DFT results

1. MgCd2HgSeTe3 [P1, triclinic]: r²SCAN volume per atom 33 Å³/atom